DFT results

MoGeSi (No. 43); r2SCAN; D(E) averaged from about 0.2 eV below to about 0.2 eV above EF: 0.237 states/eV per atom
Re2MoTi (No. 225), (110)-oriented surface, 8.8 Å thick film; PBE; D(E) averaged from about 0.2 eV below to about 0.2 eV above EF: 0.864 states/eV per atom
W2TaN3 (No. 187), (11-20)-oriented surface, 7.3 Å thick film; PBE; D(E) averaged from about 0.2 eV below to about 0.2 eV above EF: 0.451 states/eV per atom
ordered PtGe0.5Si0.5 (No. 51), (100)-oriented surface, 9.8 Å thick film; PBEsol; D(E) averaged from about 0.2 eV below to about 0.2 eV above EF: 0.188 states/eV per atom
Sm (R-3m); WC; D(E) averaged from about 0.2 eV below to about 0.2 eV above EF: 7.738 states/eV per atom; mean Fermi velocity ⟨vF⟩: 0.608 10⁵ m/s; spin polarisation in the vicinity of the Fermi level: 84.88 %; highest spin magnetic moment among all atomic sites: 5.896 μ_B [lab value: ordered moment = 0.1 μB (rhombohedral, for Sm)]
Al2CuIr, thin film exposing the (110) face, approximately 8 Å thick, with Ta on the outermost Al sites; rSCAN; D(E) averaged from about 0.2 eV below to about 0.2 eV above EF: 0.530 states/eV per atom
PtAgCuZn (Pmm2), (110) surface, 4.5 Å film; PBEsol; D(E) averaged from about 0.2 eV below to about 0.2 eV above EF: 0.387 states/eV per atom
Co, thin film exposing the (0001) face, approximately 14 Å thick, with Fe on the outermost Co sites; PBEsol; D(E) averaged from about 0.2 eV below to about 0.2 eV above EF: 1.103 states/eV per atom; spin polarisation in the vicinity of the Fermi level: -59.66 %; highest spin magnetic moment among all atomic sites: 2.509 μ_B
W2GeSi3 (Cmmm), (010) surface, 4.0 Å film; PBE; D(E) averaged from about 0.2 eV below to about 0.2 eV above EF: 1.048 states/eV per atom
ScNbGa2 (P4/mmm), (110) surface, 8.2 Å film; PBE; D(E) averaged from about 0.2 eV below to about 0.2 eV above EF: 0.766 states/eV per atom
Co2LaGeSi (No. 107); PBEsol; D(E) averaged from about 0.2 eV below to about 0.2 eV above EF: 0.831 states/eV per atom
SnHfSe4 (No. 88), (001)-oriented surface, 13.7 Å thick film; LDA; D(E) averaged from about 0.2 eV below to about 0.2 eV above EF: 0.256 states/eV per atom
AlTi (No. 187), (11-20)-oriented surface, 10.0 Å thick film; PBE; D(E) averaged from about 0.2 eV below to about 0.2 eV above EF: 0.835 states/eV per atom
Al5Cu3Ag2 (No. 12); PBE+D3(BJ); D(E) averaged from about 0.2 eV below to about 0.2 eV above EF: 0.214 states/eV per atom
alpha-Ti (P63/mmc), (0001) surface, 11.5 Å film; PBEsol; D(E) averaged from about 0.2 eV below to about 0.2 eV above EF: 1.421 states/eV per atom
IrCoAl2 (Fm-3m); LDA; D(E) averaged from about 0.2 eV below to about 0.2 eV above EF: 0.403 states/eV per atom; mean Fermi velocity ⟨vF⟩: 3.521 10⁵ m/s